{"formula": "Ru_i in amorphous As2Se3", "case": "charge state +2, ground-state site in each structural model, averaged over models", "xc": "DFT (r2SCAN)", "remark": "this method missed its lab check; a learned potential made the glass; the guest binds to a flaw of the glass in some cells", "distance from Ru to its nearest atom [Å]": 2.41}